## MoPt2 in Immm, -1.5% uniaxial strain along [100], other dimensions held
r²SCAN results
density of states within about 0.2 eV of the Fermi level: 0.587 states/eV per atom
mean Fermi velocity: 5.504 10⁵ m/s
energy relative to the unstrained cell: 5.485 meV/atom
uniaxial stress, positive in tension: -8.122 GPa

## hexagonal zirconium ruthenium phosphide
GGA-PBEsol results
remark: doubtful: the average over energy may be far from the value at the Fermi level itself, and can even change the other way
density of states within about 0.2 eV of the Fermi level: 0.638 states/eV per atom

## HgAl2 in #225
HSE results
density of states within about 0.2 eV of the Fermi level: 0.217 states/eV per atom
mean Fermi velocity: 11.72 10⁵ m/s

## FeGa in Cmcm
GGA-PBEsol results
remark: not the ground state
density of states within about 0.2 eV of the Fermi level: 0.941 states/eV per atom
mean Fermi velocity: 2.588 10⁵ m/s
spin polarisation near the Fermi level: -55.65 %
largest spin moment on one atom: 1.926 μB